First-principles data

[PBE] trigonal ordered Sn0.2Si0.8C (P3m1): min. optical phonon freq. at Γ (imag. as negative) = 102.3 1/cm
[PBE] wurtzite MgO, under +5.4% shear between [1-100] and [0001]: min. optical phonon freq. at Γ (imag. as negative) = 185.5 1/cm, direction-averaged optical dielectric constant = 2.989, polarization-averaged long-wavelength refractive index = 1.729; vs experiment: unstrained MgO (Fm-3m): electronic permittivity 3 (from n squared), refractive index 1.74 (mean index)
[GFN1-xTB (tight binding)] MoSSe, nanosheet: min. optical phonon freq. at Γ (imag. as negative) = 122.1 1/cm
[PET-MAD-S 1.6 (machine-learned potential)] trigonal SnCuAuSb (P3m1): min. optical phonon freq. at Γ (imag. as negative) = 70.56 1/cm
[PET-MAD-S 1.6 (machine-learned potential)] Ga3AlN4 (P3m1), +3% biaxial strain in the (0001) plane: min. optical phonon freq. at Γ (imag. as negative) = 112.9 1/cm
[MACE-MPA-0 (machine-learned potential)] NbCrCN (P3m1): min. optical phonon freq. at Γ (imag. as negative) = 153.8 1/cm
[PET-OMat-S (machine-learned potential)] rhombohedral Sn3Hf3N8 (R3): min. optical phonon freq. at Γ (imag. as negative) = 70.47 1/cm
[PBE] orthorhombic ordered Sn0.75Si0.25O2 (Cmmm), uniaxial [001] strain of +3%: min. optical phonon freq. at Γ (imag. as negative) = 120.5 1/cm